formula & functional & newly formed Sn–O bond distance in product 1 [angstrom] & Sn-O Mayer BO (bond formed, product 1) & Hirshfeld charge of Sn in the first product [e] & newly formed H–N bond distance in product 2 [angstrom] & H–N Mayer bond order in the second product (new bond) \\
\hline
gas-phase protonolysis Sn(N(CH$_3$)$_2$)4 + HCOOH → Sn(N(CH$_3$)$_2$)3(HCOO) + HN(CH$_3$)$_2$ & ωB97X-D3(BJ) & 2.09 & 0.81 & 0.69 & 1.01 & 0.98 \\